Crystal, Symmetry, Functional, Remark, Magnetic moment [μB per atom]
rhombohedral Pb26SiS27, R3m, r²SCAN+rVV10, -, 0.0
monoclinic Ba2Sb2O5, P21/m, DFT (r2SCAN), -, 0.0
orthorhombic Ti2ScLiN4, Ccc2, hybrid DFT (HSE06), -, 0.0
orthorhombic ZrGeSi, Cmcm, DFT (r2SCAN), -, 0.0
orthorhombic Cu6CsO8, Pmmm, DFT (r2SCAN), the magnetic order is undecided, 0.0
trigonal Ru7Li, P-3m1, DFT (r2SCAN), -, 0.0
orthorhombic AlLaSr2O5, Fmmm, hybrid DFT (HSE06), -, 0.0
SrAuAl, P-6m2, DFT (r2SCAN), -, 0.0
Cu4Sn3Sb, P-6m2, r²SCAN+rVV10, -, 0.0
trigonal Zn2Ge3O8, P-3, DFT (r2SCAN), -, 0.0
tetragonal Be5Na2O6, P-4m2, DFT (r2SCAN), -, 0.0
hexagonal SnZnMg14, P-6m2, DFT (r2SCAN), -, 0.0
cubic ZnWTi2, Fm-3m, DFT (r2SCAN), -, 0.0
Ti13Se8S18, P-3, r²SCAN+rVV10, -, 0.0
Ca2CdO3, Fddd, DFT (r2SCAN), -, 0.0
rhombohedral AuPd7Zn7KF48, R3, r²SCAN0, -, 0.0